crystal & theory & length of the newly formed Pt–O bond in the first product [Å] & Mayer bond order (MBO) of the newly formed Pt–O bond in the first product & Hirshfeld charge of Pt in the first product [e] & new H–C bond length in the second product [Å] & Mayer bond order of the second product's new hydrogen–carbon bond \\
\hline
gas-phase protolysis Pt(MeCp)(CH3)2(OH) + H2O → Pt(MeCp)(CH3)(OH)2 + CH4 & ωB97X-D3(BJ) & 1.98 & 0.81 & 0.59 & 1.10 & 1.00 \\